Simulation summary

According to r2SCAN, NaTi2Ge2NOF18 [P2_1] has a density of 3.10 g/cm³, an energy above competing phases of 13 meV/atom and a cohesive energy of 4.44 eV/atom. At the r2SCAN+rVV10 level, NaYAu2As2 [Pnnm] shows a density of 8.59 g/cm³, an energy above competing phases of 60 meV/atom, a cohesive energy of 3.97 eV/atom and a states at Fermi level of 0.06 per eV per atom. At the r2SCAN+rVV10 level, Y2CoSe2F4 [Pm] shows a density of 5.52 g/cm³, an energy above competing phases of 41 meV/atom and a cohesive energy of 5.64 eV/atom. At the r2SCAN level, SrMo2O6 [P4/m] shows a density of 5.36 g/cm³, an energy above competing phases of 99 meV/atom, a cohesive energy of 5.80 eV/atom and a states at Fermi level of 0.17 per eV per atom.